Simulation summary

- Ca1 Ga2 Zn1 (R3̄m): DFT-HSE06 enthalpy of formation -0.31 eV per atom
- Pb3 S1 Se1 Te3 Zn2 (Cm): optB88-vdW (remark: doubtful: it includes the strain energy of another functional's geometry) enthalpy of formation -0.40 eV per atom
- Hg1 Se3 Te4 Zn6 (R3m): DFT-r2SCAN enthalpy of formation -0.57 eV per atom
- Sn1 V1 (P6/mmm): DFT-HSE06 (remark: doubtful: it includes the strain energy of another functional's geometry) enthalpy of formation -0.14 eV per atom
- Ba3 In1 O1 (Pm3̄m): DFT (LDA) enthalpy of formation -1.39 eV per atom
- La5LuIn2N2 (I4/mmm): DFT-PBEsol enthalpy of formation -0.93 eV per atom
- S2 Sc3 (R3̄m): AM05 (remark: doubtful: it includes the strain energy of another functional's geometry) enthalpy of formation -1.50 eV per atom
- Cd1 Mg1 O6 Sn2 (R3): DFT (LDA) (remark: doubtful: it includes the strain energy of another functional's geometry) enthalpy of formation -2.07 eV per atom
- Hf2 Se4 Te2 Zr1 (P3m1): rVV10 enthalpy of formation -1.12 eV per atom
- Cd3 Hg1 Se5 Te1 Zn2 (Cm): DFT-HSE06 enthalpy of formation -0.68 eV per atom
- Ag1 Cu1 Mn2 O4 (P6̄m2): optB88-vdW (remark: not the ground state; doubtful: it includes the strain energy of another functional's geometry) enthalpy of formation -1.37 eV per atom
- Ca1 O2 Sr1 (R3̄m): vdW-DF2 enthalpy of formation -3.26 eV per atom
- Al1 As5 In4 (R3m): BEEF-vdW enthalpy of formation -0.25 eV per atom
- Cu2 Zr3 (I4/mmm): mBEEF enthalpy of formation -0.11 eV per atom
- As3 Mn2 P5 (P1): vdW-DF-cx (remark: doubtful: it includes the strain energy of another functional's geometry) enthalpy of formation -0.21 eV per atom
- AuInSSe (I212121): DFT-r2SCAN (remark: doubtful: this method may have relaxed the cell to another structure than the given one) enthalpy of formation -0.40 eV per atom
- GeO2 (I4/m): DFT-HSE06 enthalpy of formation -1.64 eV per atom; vs measured: GeO2 (phase not stated): formation enthalpy -580 kJ/mol (298 K)
- beta-mercury sulfide: DFT-r2SCAN enthalpy of formation -0.23 eV per atom; vs measured: formation enthalpy -53.6 kJ/mol (metacinnabar, 298.15 K)
- B1 C2 Ga1 K2 (C2/m): DFT (LDA) (remark: doubtful: it includes the strain energy of another functional's geometry) enthalpy of formation 0.41 eV per atom
- Al1 Ga2 P3 (C222₁): r²SCAN+D4+SOC (remark: doubtful: it includes the strain energy of another functional's geometry) enthalpy of formation -0.59 eV per atom
- Ga4 Sc1 Zr1 (F4̄3m): MACE-MPA-0 (machine-learned potential) enthalpy of formation -0.49 eV per atom
- Hf1 Mg1 Ni4 (F4̄3m): DFT-r2SCAN enthalpy of formation -0.38 eV per atom
- Ag2 Al1 Cu1 (I4/mmm): optB88-vdW enthalpy of formation -0.02 eV per atom
- Nb1 Ta3 Ti2 W6 (Immm): DFT-PBEsol enthalpy of formation -0.04 eV per atom
- Hf2 Re1 S4 Se4 Ta1 (C2/m): HSE06+D3(BJ) enthalpy of formation -1.10 eV per atom
- Li1 O6 Pb2 Sc1 (R3): DFT-r2SCAN enthalpy of formation -1.85 eV per atom
- HfZrNiSi3 (Amm2): DFT-PBEsol enthalpy of formation -0.56 eV per atom
- Cd4Zn3Te7 (R3m): DFT-PBEsol enthalpy of formation -0.37 eV per atom
- AgBO2 (C2/m): rev-vdW-DF2 enthalpy of formation -1.59 eV per atom
- Ag1 Rb3 Te1 (P6₃/m): SOGGA enthalpy of formation -0.45 eV per atom
- Ni1 Pt1 Si2 (P4mm): SevenNet-l3i5 (machine-learned potential) (remark: doubtful: it relaxed to a cell whose proportions differ from the given one's by over 8%) enthalpy of formation -0.50 eV per atom
- S1 Se1 Sn2 (C2/m): PET-OMat-S (machine-learned potential) enthalpy of formation -0.43 eV per atom